Calculated properties

[r2SCAN molecular dynamics] surface obtained by adding 4.8 Cl atoms per nm² to bare Mo(110), recoil ejection of MoCl2 from the surface, outward-normal kick to the whole MoCl₂ group incl. shared ligands, 10 Mo-Mo and 4 Cl-Mo bonds to the surface, Mo 1.82 Å below the highest atom, 0.84 nm² cell, 0 K, single trajectory at 9.885 eV recoil: largest force drawing MoCl₂ back toward the surface = 4.85 eV/Å, vertical displacement of MoCl₂ at maximum force = 0.860 Å, polar angle of the MoCl₂ flight direction upon escape from the surface = 13 degrees, E∥ of MoCl₂ as it clears the surface = 0.02 eV, rotation-vibration kinetic energy of the MoCl₂ fragment as it breaks free of the surface = 0.30 eV, E_kin of the slab at the instant the ejected MoCl₂ clears the surface = 0.62 eV